First-principles data

formula & method & interfacial energy per unit area (γ$_{int}$) [J m-2] \\
\hline
Hf3Si2 on H-terminated diamond(001) & r2SCAN & 2.28 \\
IrSi/Si(111) stack, with interfacial O & r2SCAN & -0.51 \\
ScSi/3C-SiC(110) stack & r2SCAN & 2.09 \\
Ru$_{2}$Si/Si(001) stack, with interfacial H & r2SCAN & 0.06 \\
Zr3Cu4Si2 on 4H-SiC(0001) & r2SCAN & 1.06 \\
RhTe on diamond(111) & r2SCAN & 3.36 \\
ScNi$_{5}$/AlN(0001) stack & r2SCAN & 1.43 \\
NbO/AlGaSb$_{2}$(110) stack & r2SCAN & -0.34 \\